{"formula": "Ga4Ti2La", "sg": "#139", "case": "(100) surface plane, t_film = 13.7 Å", "xc": "r2SCAN", "mean density of states in a window of roughly ±0.2 eV centred on EF [states/eV per atom]": 0.938}
{"formula": "Bi2Sr2O4BrCl", "sg": "#6", "xc": "r2SCAN", "mh* (harmonic average over directions) [m0]": 1.514}
{"formula": "Au2YBa", "sg": "#123", "xc": "LDA", "mean density of states in a window of roughly ±0.4 eV centred on EF [states/eV per atom]": 0.750}
{"formula": "PtMn", "sg": "P4/mmm", "case": "Cr substituting for Pt, 1 in 16", "xc": "LDA", "mean density of states in a window of roughly ±0.4 eV centred on EF [states/eV per atom]": 0.822, "degree of spin polarisation around EF [%]": 5.78, "net spin magnetisation per cell [μ_B]": 3.203, "largest on-site spin moment [μ_B]": 3.183}
{"formula": "TiMnIrGe", "sg": "F-43m", "case": "(110) surface, 4.2 Å film", "xc": "r2SCAN", "remark": "doubtful", "calculated electronic band gap [eV]": 0.00}
{"formula": "Cu2HgSiS2Se2", "sg": "C2", "case": "neutral Si-on-Cu antisite, 32-atom cell", "xc": "LAK", "calculated largest gap near EF [eV]": 0.650, "calculated E_LUMO − E_HOMO [eV]": 0.000}
{"formula": "NbW3S7Se", "sg": "P3m1", "case": "I substituting for Se, 1 in 4", "xc": "rev-vdW-DF2", "mean density of states in a window of roughly ±0.4 eV centred on EF [states/eV per atom]": 0.184}
{"formula": "Zn2CdMgSe4", "sg": "#8", "case": "(010) surface plane, t_film = 8.2 Å", "xc": "r2SCAN", "E_vac − E_CBM [eV]": 3.70}